| Compound | Symmetry | Theory | Remark | Result |
|---|---|---|---|---|
| AlB₂P₃ | P3m1 | PBE | - | calculated Eg^dir 1.466 eV |
| Nb₂CN | C2/m | PET-OMat-S (machine-learned potential) | - | average volume per atom 11.3 Å³ per atom |
| Rb₂SnBr₃I₃ | Fmm2 | PBEsol | - | calculated density 4.416 g/cm^3; avg. NN distance rNN 2.984 angstrom; a-axis lattice constant 10.88 angstrom; b 11.23 angstrom; c 11.20 angstrom; mean nearest-neighbour (NN) distance of rubidium for a coordination number of 12 3.927 angstrom |
| BaCuGaP₂ | I4̄m2 | vdW-DF-cx | doubtful | DOS within ~0.2 eV of EF 0.106 states/eV per atom |